DFT results

DFT-PBEsol run on Ga₄Al₂N₃P₃ [P3m1, trigonal], under an applied pressure of 3 GPa finished: a = 3.469 Å, lattice constant c = 17.23 Å, density ρ = 4.326 g cm⁻³, average distance from each atom to its closest neighbor = 2.076 Å, shortest Al–X distance (X in the first shell) = 2.048 Å, maximum distance from Al to its first-shell neighbors = 2.329 Å
rev-vdW-DF2 run on LiOH [P4/nmm, tetragonal], biaxially strained by +1% in the (001) plane finished: effective mass of electrons = 0.67 m₀